Simulation summary

Formula & Symmetry & Case & Theory & Result \\
\hline
LaYSb2O8 & I-4 & - & r2SCAN & E(VB) − E(VB−1) 0.00 eV \\
InTbSr$_{2}$S$_{5}$ & Cmc2$_{1}$, no. 36 & - & r2SCAN & electron effective mass 0.42 m_0 \\
Ba6RhIn2 & P21/c & - & r2SCAN & mean Bader charge on barium atoms 0.96 e; mean Bader charge on rhodium atoms -1.73 e; mean Bader charge on indium atoms -1.89 e \\
Ca$_{2}$LiNaF$_{6}$ & R3, no. 146 & - & r2SCAN & cell volume per atom 13.3 Å³/atom \\
RbBa2CrCl8 & P-1 & - & r2SCAN+U+rVV10 & electron effective mass along an axis tilted 14 degrees from [1$\bar{1}$1] 33 m_0 \\
Mn$_{2}$CaSi$_{4}$O$_{12}$ & P1, no. 1 & - & r2SCAN+U & single-crystal elastic constant C45 -0.2 GPa; single-crystal elastic constant C46 3.0 GPa; single-crystal elastic constant C56 2.8 GPa \\
CsRbPdBr4 & Pmmm & - & r2SCAN+rVV10 & average Bader volume of Cs 37.5 Å^3; average Bader volume of Rb 28.1 Å^3; average Bader volume of Pd 24.9 Å^3; average Bader volume of Br 38.5 Å^3 \\
CaY3Au2 & Pmc21 & - & r2SCAN & real part ε$_{1}$ of the complex permittivity for 633 nm light -2.2; imaginary part of the dielectric function at 633 nm 15 \\
Ra2RhNbO6 & Fm-3m & - & r2SCAN & formation energy from the elements -2.56 eV atom⁻¹ \\
SnMgRb$_{2}$Te$_{4}$ & I$\bar{4}$2m, no. 121 & 119Sn Mössbauer resonance & r2SCAN+rVV10 & δ$_{IS}$ (Sn, rel. to CaSnO$_{3}$ or SnO$_{2}$) 1.78 mm/s; Mössbauer quadrupole splitting of tin 0.13 mm/s; zz component of the Sn electric-field-gradient tensor in its principal axis system -1.58 ×10²¹ V/m²; η$_{Q}$(Sn) 0.00 \\
Mn$_{6}$O$_{7}$F$_{5}$ & Cm, no. 8 & - & HSE06 & computed band-gap energy 2.98 eV \\
Ge2SiS4 & P21/c & - & r2SCAN+rVV10 & ∂E$_{g}$/∂p -118 meV/GPa; computed volume deformation potential of the band gap a$_{V}$ 1.98 eV; computed direct band gap deformation potential ∂E$_{g}$,dir/∂ln V 1.78 eV; bulk modulus 16.8 GPa \\